Calculated properties

Ge3Se4 [C2/m], (110) surface, 3.6 Å film
functional: DFT (r2SCAN)
E$_{surf}$: 0.27 J/m2

GaAl$_5$N$_4$P$_2$ [P3m1], Ge-on-P substitution (Ge$_{P}$) (next to 4 Al), 1/8 substitution
functional: DFT (r2SCAN)
lattice parameter along the a axis: 3.327 Å
cell parameter along the c axis: 16.69 Å
⟨d$_{NN}$⟩ (dopant site, 4-fold coordination): 2.334 Å
per-atom volume change ΔV/V$_0$: 0.155 %

PtAl$_4$Ge [P4/mmm], (101) surface plane, slab thickness = 6.9 Å
functional: HISS+SOC
remark: doubtful
WF: 3.93 eV

strontium hafnate (SrHfO$_3$) [Cmcm], In-on-Sr substitution (In$_{Sr}$) (4-fold site), 1/8 substitution
functional: DD-RSH-CAM
computed max. energy gap near E$_F$: 2.697 eV
computed energy gap between occupied and unoccupied states: 2.223 eV
M$_{tot}$ per cell: 1 μB
maximum local spin moment: 0.275 μB
expt.: undoped SrHfO3 (cubic perovskite, Pm-3m): band gap = 6.1 eV